{"formula": "gaseous XeF3⁺", "case": "singlet, cation of: xenon trifluoride", "xc": "ωB97X-D3(BJ)", "Hirshfeld atomic charge of Xe [e]": 1.22, "Hirshfeld q_min(F) [e]": -0.11, "highest q_Hirshfeld among the F atoms [e]": 0.00}